Computed values

perovskite-phase BaTiO3 with Nd occupying 4 of the Ba sites and Al occupying 4 of the Ti sites in 8 formula units (Cc (No. 9), one stress-free SQS cell, pseudocubic setting with a ≤ b ≤ c) was studied in r²SCAN+rVV10 (remark: this method missed its lab check), where its soft-mode frequency along a equals 86 cm-1, its soft-mode frequency along b equals 86 cm-1, its soft-mode frequency along c equals 68 cm-1, its soft-mode share of the ionic permittivity along a equals 0.11, its soft-mode share of the ionic permittivity along b equals 0.11 and its soft-mode share of the ionic permittivity along c equals 0.12.
Within PBEsol, the band of the symmetric Ru-Si stretch of SiH bonded to three Ru (mixed with the wag of H bonded to Ru and Si; one mode per cell) at the reacting site before the step Cl* + SiH3* → SiH3Cl (earlier: SiH3Cl dissociates at its bond to Cl) on bare (0001)-oriented Ru (slab model with a cell area of 1.0 nm²) (remark: such values missed their lab check in r2SCAN+rVV10) is found to have a harmonic wavenumber of 398 cm-1.
Within PBEsol on r²SCAN geometries, In migration by the vacancy mechanism in Ta2C [P-3m1] (on Ta's site, paired with a vacancy of Ta) (remark: the same calculation in r2SCAN missed its lab check) is found to have an activation energy of diffusion at a fixed vacancy concentration of 2.97 eV.
Within rev-vdW-DF2, an ordered monolayer of the thiol C18H38S (R-SH → RS* + H*, R = octadecyl, H* on a surface anion) on bare tetragonal SrTiO3(001), SrO-ended (4.95 molecules/nm², 3 per cell) (remark: not checked against measurements; protons moved, so the layer isn't quite the equation's product) is found to have a reaction energy per molecule (from the uncoated surface and the gas, negative if favourable) of -2.59 eV and a reaction energy per area (from the uncoated surface and the gas, negative if favourable) of -12.8 eV/nm².
Within HSE06-D3//r²SCAN+rVV10, CHF3 adsorbed on bare monoclinic HfO2(001) (coverage 0.95 per nm², intact) (remark: not checked against measurements; the surface is metastable, as it has a lower form; a bond of the surface opens) is found to have an adsorption energy (negative if bound) of -0.56 eV.
Within r2SCAN, a Br interstitial defect in Pt [Fm-3m, No. 225] (most favorable position, Br 4-fold coordinated by Pt, with respect to Br in gaseous Br2) (remark: not checked against measurements; run without spin, though r2SCAN would give the crystal moments; the small cell strains the interstitial, raising its energy) is found to have a solution energy (without zero-point energy) of 6.74 eV and a solution energy (with zero-point energy) of 6.78 eV.
An O atom (bonded to 3 Ga; 3.46 Å from the defect) at an O vacancy (charge +2; the missing O was bonded to 4 Ga; nearest metals Ga at 2.1 Å, Ga at 2.2 Å, Ga at 2.3 Å, Ga at 2.5 Å and Ga at 3.4 Å) in amorphous Ga2O3 was studied in r2SCAN (remark: such values missed their lab check; a learned potential made the glass), where its quadrupole coupling C_Q of ¹⁷O equals 5.93 MHz and its field-gradient asymmetry η equals 0.24.
Within HSE06 on r²SCAN geometries, Sb_Ga-doped α-Ga2O3 (R-3c) at 6.25% Ga-site occupancy (2.6×10^21 cm^-3) (periodic charge-neutral doping, pristine r2SCAN lattice constants, SOC not included) (remark: not checked against measurements) is found to have a shift of the valence band edge on doping (aligned at the host's cores) of -0.050 eV, a spectral weight kept by the valence band edge of 94 % and a share of the valence band edge on Sb of 0.7 %.
A Si atom (bonded to O and 3 C) of intact adsorbed SiMe3(OMe) on bare monoclinic ZrO2(-111) (coverage 0.75 per nm²) was studied in HSE06 ΔSCF on r²SCAN+rVV10 geometries (remark: not checked against measurements; at best metastable, as a reacted form is lower), where its core-level Si 2p3/2 binding-energy shift (relative to Si bonded to O and 3 C in gaseous SiMe3(OMe)) equals 0.37 eV.
The recoil ejection of B from the surface of unsupported monolayer h-BN (25° off-normal (outward) kick at a random open azimuth to the topmost B with 3 B-N bonds to the surface, 21.0 eV, one trajectory, 4.06 nm² cell, 0 K) was studied in r²SCAN molecular dynamics, where its magnetic moment within the B's atomic spheres (at 38.08 fs) equals 0.28 μB and its magnetic moment within the B's atomic spheres (at 50.62 fs) equals 0.37 μB.
In2O3:P (Ia-3, [P] = 9.5×10²⁰ cm⁻³, 3.12% of In sites) (neutral impurity under periodic boundary conditions, site surrounded by 6 O, site-symmetry group 2, cell held at the undoped r2SCAN lattice, without spin-orbit coupling) was studied in TASK on r²SCAN geometries (remark: not checked against measurements), where its band velocity relative to the undoped band's (corrected for the array's band folding, at the Fermi surface) equals 0.98, its spectral weight kept by the unfolded band (at the Fermi surface) equals 88 %, its share of the band on P (at the Fermi surface) equals 0.6 % and its share of the band on the replaced atom before doping (at the Fermi surface) equals 1.7 %.
zinc-doped InAlP2 (P-4m2) containing 3.4×10²⁰ cm⁻³ of substitutional Zn_In (3.12% of that sublattice) (ordered alloy, periodically repeated neutral dopants, lattice constants fixed at the undoped r2SCAN values, no SOC) was studied in r2SCAN (remark: not checked against measurements), where its Fermi level below the valence band edge (undoped host with as many holes in rigid bands) equals 0.151 eV and its density of states at the Fermi level (undoped host with as many holes in rigid bands) equals 4.2e+21 per eV per cm³.
Within LAK on r²SCAN geometries, an O atom (bonded to 4 Zn; 3.71 Å from the defect) at interstitial H (charge -1; as a hydroxyl; nearest metals Zn at 2.2 Å, Zn at 2.2 Å, Zn at 2.6 Å, In at 2.7 Å and In at 2.9 Å) in amorphous In-Zn-O with In:Zn = 1:2 (remark: such values missed their lab check; a learned potential made the glass; it may ionize in a larger cell; metals trap two of the electrons, and in HSE06 such forms are almost never as stable as charge +1) is found to have a quadrupole coupling C_Q of ¹⁷O of 1.82 MHz.
Within HSE06 on r²SCAN+rVV10 geometries, wurtzite GaN co-doped with Mg (8.33% of cation sites) and Ti (8.33% of cation sites) ((0001) thin film under +2% biaxial strain, one quasirandom Ga40Mg4Ti4N48 supercell) (remark: this method missed its lab check) is found to have a theoretical band gap (counting any defect levels) of 3.00 eV.
Mg/Zr co-substituted AlN in the layered hexagonal phase, kept flat, with cation-site fractions of 16.7% and 16.7%, respectively (epitaxially strained to the (0001) plane of the wurtzite phase at +3% biaxial strain, single Al32Mg8Zr8N48 SQS) was studied in LDA (remark: not checked against measurements), where its lattice constant a equals 3.323 Å and its lattice constant c equals 4.344 Å.
the reactant complex of the gas-phase ligand exchange Ti(CH3CH(CH3)O)4 + Al(CH3)3 → Ti(CH3CH(CH3)O)3(CH3) + Al(CH3CH(CH3)O)(CH3)2 (singlet) was studied in ωB97X-D3(BJ), where its entropy at 298 K and 1 bar relative to the separated reactants equals -192.2 J/(mol K) and its total Hirshfeld charge on the first reactant's atoms equals 0.28 e.
HfO2:Pr (Pca2₁, 18.8% cation-site substitution, 4.69% of O sites vacant for charge balance) (at zero stress, single quasirandom Hf26Pr6O61 supercell without domain walls, tensor axes: 1 long axis, 3 along P (P = 0 in fluorite)) was studied in r²SCAN+rVV10 (remark: not checked against measurements; the polar phase is strongly distorted), where its elastic constant C44 equals 78 GPa, its elastic constant C55 equals 71 GPa and its elastic constant C66 equals 91 GPa.
An Al monovacancy next to a substitutional Mg impurity at the Al site in AlN (charge 0, spin 1, about Cs symmetry, nucleus: Al with 4 N at 1.83 to 1.89 Å, 1.89 Å from the atom with the most spin, mean of 2 alike) was studied in r²SCAN on HSE06 geometries (remark: the ground state is unsure; may be spin-contaminated), where its quadrupole coupling eQVzz/h of ²⁷Al equals 4.45 MHz and its net spin on the atom (in its Voronoi cell) equals -0.002 electrons.
Within rev-vdW-DF2//r²SCAN+rVV10, the removal of one surface atom as GeO(g) on H-passivated Ge(100)-(2×1), one H per dimer atom, with 1.6 O per nm² adsorbed (in-plane supercell area: 1.28 nm2) (remark: not checked against measurements; a rebuilt layer, which a real surface needn't reach; an upper bound) is found to have a removal energy (at the easiest site found, with any ligands taken from the surface) of 3.23 eV.
The reaction O-SiMe2Cl* + H2O → O-SiMe2(OH)* + HCl (co-reactant's ligand exchange; following O-H* + SiMe2Cl2 → O-SiMe2Cl* + HCl; the grafted Si is bonded to one O of the surface) on α-cristobalite SiO2(101) surface with 4.9 single silanol groups/nm² (computational cell spanning 1.63 nm^2) was studied in rev-vdW-DF2//r²SCAN+rVV10 (remark: not checked against measurements), where its adsorption energy before reaction (negative if bound) equals -0.71 eV, its reaction energy (from the separated reactants to the separated products) equals -0.15 eV, its reaction energy (from the separated reactants to the adsorbed products, before desorption) equals -0.63 eV and its desorption energy of the gaseous product equals 0.47 eV.
Within r2SCAN, an O atom (bonded to 2 Ga and 1 Zn; 2.97 Å from the defect) at interstitial H (charge -1; as H on metal; nearest metals In at 1.7 Å, Ga at 1.8 Å, Ga at 2.5 Å, Zn at 3.1 Å and Ga at 3.4 Å) in amorphous In-Ga-Zn-O (In:Ga:Zn = 1:2:1) (remark: such values missed their lab check; a learned potential made the glass; usually not the lowest form at this charge; includes a lasting rearrangement of the glass) is found to have a quadrupole coupling C_Q of ¹⁷O of 6.56 MHz and a field-gradient asymmetry η of 0.17.
Within PBE0-D3(BJ)/SMD//B3LYP-D4, the aqueous oxidation of the Si-Si bond of SiHF2-SiH3 (a cluster model of silicon) by H2SO5 (3 further explicit waters, etchant at 1 mol/L, its parts already together, multistep oxidation) (remark: this method missed its lab check; the change with temperature is unreliable) is found to have a log10 of the Eyring rate per bond in s⁻¹ (80 °C, 1 mol/L of preassociated etchant) of 2.7 and a log10 of the Eyring rate per bond in s⁻¹ (130 °C, 1 mol/L of preassociated etchant) of 2.7.
Ge-doped AlSb (F-43m, 6.25% of Sb sites substituted, 1.1×10²¹ cm⁻³) (regular array of uncharged dopant atoms, r2SCAN+rVV10-optimized cell of the undoped host, spin-orbit effects omitted) was studied in r2SCAN (remark: not checked against measurements), where its dopant scattering potential for holes (rms matrix element times cell volume, between states 0.72 Å⁻¹ apart and 0.22 eV from the band edge) equals 49 eV Å³.
WCl5/Si(100)-(2×1) with NH2 and H on opposite ends of each dimer and every NH2 on the same side of the row (molecular adsorption, coverage 0.85 nm⁻²) was studied in HSE06-D3//r²SCAN+rVV10 (remark: not checked against measurements; the gap nearly closes, so it's sensitive to the cell and method), where its adsorption energy (negative if bound) equals -1.87 eV.